Calculated properties

When P substituting for Se in SnSSe in P2/m (1 in 8) is calculated with PBE+D3 (remark: doubtful: it includes the strain energy of another functional's geometry), the substitution energy E_sub is 1.86 eV.
We ran DFT (PBEsol) on Cd-site Ag (Ag_Cd) (next to 1 S and 3 Se) in Cd2Zn4S5Se in #156 (site fraction 1/6) and found that its substitution energy E_sub is 1.17 eV.
We ran vdW-DF on the (111) surface of Ru2P in Fm-3m (15.8 Å film) and found that its workfunction is 4.38 eV.
When InAl2Sb3(11-20) surface in #156 (4.5 Å thin film) is calculated with DFT (PBE), the mean nearest-neighbour (NN) spacing is 2.682 angstrom, the separation of the film's two opposite outermost atomic planes is 3.131 angstrom and the shortest interatomic contact is 2.645 angstrom.
When Si-site B (B_Si) in Cu2HgSiSe4 in #82 (site fraction 1/4) is calculated with PET-MAD-S 1.6 (machine-learned potential), the substitution energy E_sub is 1.05 eV.
When a neutral Sn-on-Si antisite (Sn_Si) in SnSiO4 in #113 (24-atom supercell, referenced to the pure elements) is calculated with DFT (PBE), the formation energy is 3.34 eV.
We ran DFT (PBE) on Sc3InN4 in P4/mmm and found that its calculated minimum direct band gap is 0.366 eV.
We ran r2SCAN meta-GGA on a neutral K vacancy (V_K) in KMo3Se3 in #176 (28-site supercell) and found that its mean outward displacement of first-shell atoms from the defect site is 0.005 angstrom and its largest displacement of a host atom is 0.023 angstrom.
When SiGe2N4 in #11 is calculated with RPBE, the hole conductivity effective mass (directional harmonic mean) is 1.520 m_0.
We ran MACE-MPA-0 (machine-learned potential) on Te substituting for Sb (next to 1 Ga and 3 In) in InGaSb2 in Cm (under +2% of biaxial strain in the (11-20) plane ({110} on the underlying cubic axes), 1 in 18) and found that its substitution energy E_sub is -0.35 eV.
When TiVO4 in #113 is calculated with DFT-LDA, the D(E) averaged from about 0.4 eV below to about 0.4 eV above E_F is 0.402 states/eV per atom, the electron spin polarization in an energy window around E_F is 77.21 % and the highest spin magnetic moment among all atomic sites is 0.994 μB.
When BAl2N3 in Cm is calculated with DFT-LDA (remark: doubtful: it includes the strain energy of another functional's geometry), the formation energy from the elements is -1.50 eV atom⁻¹.
We ran DFT (PBE) on Si3C2Ge in #44 and found that its volume per atom is 13.4 Å³/atom.
We ran DFT (PBEsol) on MoIr3(111) surface in #221 (4.4 Å thin film) and found that its surface energy σ is 2.62 J m-2.
We ran HSE06@PBE on Zn2GeS4(101) surface in #121 (14.0 Å thin film) and found that its calculated bandgap is 3.68 eV.
When a two-dimensional crystal of Al3Ga5Te2Se2S4 is calculated with DFT (PBE), the mixing enthalpy ΔH_mix with respect to Al4TeSeS2 and Ga4TeSeS2 in the same 2D structure is -3.434 meV/atom.